Simulation summary

Crystal  Space group  System  Theory  Remark  Result
a-SiO₂ with 4.1 surface OH sites per nm²  -  etch step (*O)2SiF2 + HCl(g) + NH3(g) → (*O)SiClF2 + *OH + NH3(g) (HCl breaking the Si-O back bond, with NH3 as the proton's relay; once the site has reacted with 1 HF), Si site with initial bond lengths Si-F 1.57, 1.58 Å and Si-O 1.60, 1.61 Å, breaking the 1.61 Å bond, 1.45 nm² cell  HSE06-D3(BJ)//r2SCAN+rVV10 with a CCSD(T) cluster correction  r2SCAN+rVV10 missed its lab check on barriers; a higher saddle may lie on the way; a proton is already shared or passed in the adsorbed state; one patch of a glass that a learned potential made; one site of one small amorphous model; the saddle covers only a later part of the step; the surface is metastable, as it has a lower form  forward barrier from the adsorbed state 1.44 eV; overall barrier height (greatest energy of any state above any preceding one, desorption steps included) 1.90 eV
hydroxylated m-HfO₂(1̄11), OH_t = 2.3 nm⁻² and OH_br = 2.3 nm⁻² (t = terminal, br = bridging)  -  reaction O-H* + O-Zr(NMe2)3* → (O)2Zr(NMe2)2* + HNMe2 (later ligand exchange; following O-H* + Zr(NMe2)4 → O-Zr(NMe2)3* + HNMe2; the grafted Zr is bonded to two O of the surface), 1.31 nm² slab cell  HSE06-D3(BJ)//r2SCAN+rVV10  not checked against measurements; other bonds change too  net reaction energy to the desorbed, separated products 1.96 eV; surface reaction energy excluding product desorption 0.47 eV; desorption energy of the gas-phase product 1.48 eV
α-Al2O3  R-3c  Ge on Al's site next to interstitial O, charge 0, spin 1/2, about C1 symmetry, nucleus: O with 1 O at 1.85 Å and 3 Al at 1.85 to 2.01 Å, part of the defect and with the most spin  r2SCAN on HSE06 geometries  this charge is never the stable one; in a test radical the isotropic part was over 25% off the all-electron value  a_iso(¹⁷O) -86.6 MHz; anisotropic ¹⁷O hyperfine coupling constant b (A∥ = a + 2b) -89.9 MHz
AlN  -  O_N–Zn_Al center, charge +1, spin 1/2, about Cs symmetry, nucleus: O with 3 Al at 1.88 to 1.91 Å and 1 Zn at 2.15 Å, part of the defect, 3.34 Å from the atom with the most spin  r2SCAN on HSE06 geometries  -  ¹⁷O quadrupolar coupling constant CQ 0.77 MHz; net spin within the atom's Voronoi cell 0.001 electrons
bond-breaking step RuO₄* → RuO₃* + oxygen adatom on ruthenium (0001) with a preadsorbed CH₃ density of 5.9 nm⁻²  -  simulation cell of 1.02 nm² in the surface plane  RPBE//rev-vdW-DF2  the clean surface's value is doubtful; the top lies below the separated reactants or products  TS energy shift, covered minus clean surface, gas-referenced 1.07 eV